crystal	symmetry	method	polycrystalline P-wave velocity V<sub>P</sub> [km s⁻¹]	polycrystalline transverse sound velocity [km s⁻¹]	Θ<sub>D</sub> (elastic) [K]
TiSi2O6	C2/c	r2SCAN, from the elastic constants	8.13	4.75	690
LiMgBN2	I-4m2	r2SCAN, from the elastic constants	8.16	3.76	521
Ba<sub>3</sub>Al<sub>3</sub>N<sub>5</sub>	P-1, triclinic	r2SCAN, from the elastic constants	5.61	2.99	388
Ca2ZnO3	P-3m1	r2SCAN, from the elastic constants	6.76	3.32	466